Computed values

TASK run on H-containing S_C complex near the SiO2/4H-SiC(11-20) interface, 2.2 Å deep in the 4H-SiC, measured from interface 1 (remark: one site in one model; a metastable level in HSE06; the same calculation in HSE06 missed its lab check) finished: Et − Ev (+1/0), 4H-SiC = 2.95 eV, Et − Ev (0/-1), 4H-SiC = 2.29 eV